Simulation summary

crystal  system  theory  remark  result
amorphous SiO<sub>2</sub> (4.1 OH per nm²) that has undergone O-H* + WCl<sub>5</sub> → O-WCl<sub>4</sub>* + HCl  H2 adsorbed, 1.45 nm² of surface per supercell  transition-state theory on optB88-vdW//r2SCAN+rVV10  not checked against measurements; one patch of a glass that a learned potential made; the precursor's own reaction is doubtful; the slab has a lower form  log10 of the rate constant of molecular desorption in s⁻¹ (150 °C) 12.5; log10 of the rate constant of molecular desorption in s⁻¹ (250 °C) 12.5; log10 of the rate constant of molecular desorption in s⁻¹ (350 °C) 12.5; log10 of the rate constant of molecular desorption in s⁻¹ (450 °C) 12.5
hydroxyl-covered (-111) face of monoclinic-phase HfO<sub>2</sub> with 2.3 singly coordinated and 2.3 bridging OH species per nm²  tetrakis(dimethylamido)hafnium adsorbed on a full inhibitor layer of (dimethylamino)trimethylsilane (bound by SiMe3(NMe2) + H* → SiC3H9* + C2H7N; 3.1 per nm²), 1.31 nm² of surface per supercell  transition-state theory on optB88-vdW//r2SCAN+rVV10  not checked against measurements; with estimated vibrations  log10 of the rate constant of molecular desorption in s⁻¹ (150 °C) 9.7; log10 of the rate constant of molecular desorption in s⁻¹ (250 °C) 11.5; log10 of the rate constant of molecular desorption in s⁻¹ (350 °C) 12.7
TiN(111) with 1 ML of O in the next N positions and H on 1/3 of the O, holding the O-MoO<sub>2</sub>Br* left by O-H* + MoO<sub>2</sub>Br<sub>2</sub> → O-MoO<sub>2</sub>Br* + HBr  H2 adsorbed, 0.93 nm² of surface per supercell  transition-state theory on rev-vdW-DF2//r2SCAN+rVV10  not checked against measurements; the reference surface relaxed to a lower form  log10 of the rate constant of molecular desorption in s⁻¹ (150 °C) 12.2; log10 of the rate constant of molecular desorption in s⁻¹ (250 °C) 12.2; log10 of the rate constant of molecular desorption in s⁻¹ (350 °C) 12.1; log10 of the rate constant of molecular desorption in s⁻¹ (450 °C) 12.1
bare Cu(111)  tetrakis(dimethylamido)hafnium adsorbed on a full inhibitor layer of butanoic acid (bound by nPrCOOH → C4H7O2* + ½ H2; 6.1 per nm²), 1.48 nm² cell  transition-state theory on optB88-vdW//r2SCAN+rVV10  not checked against measurements; with estimated vibrations  log10 of the rate constant of molecular desorption in s⁻¹ (150 °C) 11.1; log10 of the rate constant of molecular desorption in s⁻¹ (250 °C) 12.6
bare W(110)  tetrakis(dimethylamido)zirconium adsorbed on a full inhibitor layer of butanethiol (bound by BuSH → C4H9S* + ½ H2; 6.1 per nm²), 1.48 nm² cell  transition-state theory on optB88-vdW//r2SCAN+rVV10  not checked against measurements; with estimated vibrations  log10 of the rate constant of molecular desorption in s⁻¹ (150 °C) 12.2
bare Ru(0001) slab  bis(cyclopentadienyl)dimethylhafnium adsorbed on a full inhibitor layer of (dimethylamino)trimethylsilane (bound by SiMe3(NMe2) → SiC5H14N* + ½ H2; 1.9 per nm²), 1.57 nm² of surface per supercell  transition-state theory on rev-vdW-DF2//r2SCAN+rVV10  not checked against measurements; with estimated vibrations  log10 of the rate constant of molecular desorption in s⁻¹ (150 °C) 12.8
Si(100)-(2×1), with one H on each dimer atom, carrying the product of Mo(PhEt)2 → Mo(PhEt)* + PhEt (with further changes of bonds)  H2 adsorbed, 1.18 nm² of surface per supercell  transition-state theory on HSE06-D3(BJ)//r2SCAN+rVV10  not checked against measurements; the precursor's own reaction is doubtful  log10 of the rate constant of molecular desorption in s⁻¹ (450 °C) 13.1
amorphous MoO3 with 4.1 OH per nm² (a model of molybdenum's native oxide)  tetrakis(dimethylamido)hafnium adsorbed on a full inhibitor layer of pyridine (bound by pyridine → C5H4N* + H*; 2.0 per nm²), less one molecule per cell,, 1.46 nm² cell  transition-state theory on rev-vdW-DF2//r2SCAN+rVV10  not checked against measurements; one patch of a glass that a learned potential made; with estimated vibrations  log10 of the rate constant of molecular desorption in s⁻¹ (250 °C) 11.3